Simulation summary

amorphous InZnO_x (In/Zn = 1/3), metal with a share of the trapped electrons at interstitial H (charge -1; with two electrons trapped on metals)
functional: r2SCAN ΔSCF
remark: not checked against measurements; a learned potential made the glass; most sites may ionize in a larger cell; most sites include a lasting rearrangement of the glass; most sites are probably less stable than at charge +1
1σ scatter in ΔEB(In 3d) over 25 sites where the atom is In: 0.19 eV

OsAl (Pm-3m), Au migration by the vacancy mechanism, on Os's site, paired with a vacancy of Os
functional: r2SCAN
remark: this method missed its lab check; an upper bound
extrinsic diffusion activation energy (fixed vacancy concentration): 2.88 eV

aqueous oxidation of a corner SiF-Si linkage in an H-terminated 10-atom Si cluster that represents the (111) surface, by H2O2 in the presence of HF, 3 further explicit waters, etchant at 1 mol/L, its parts already together, multistep oxidation
functional: ωB97M-V/C-PCM//B3LYP-D4
remark: this method missed its lab check
ΔG‡ at 25 °C (maximum rise in G from the reactants or any prior minimum): 99.3 kJ mol⁻¹
base-10 logarithm of the per-bond Eyring rate in s⁻¹ at 25 °C and a pre-associated etchant concentration of 1 mol L⁻¹: -4.6

one adsorbed aluminum atom at a step with a triangular microfacet (B type) on the (111) surface of palladium
functional: PBEsol
remark: the same calculation in r2SCAN+rVV10 missed its lab check on metal adatoms; the program warned about an electronic state; one such structure, met by chance
E_ads (free-atom reference) after it has entered or rearranged the surface: -6.188 eV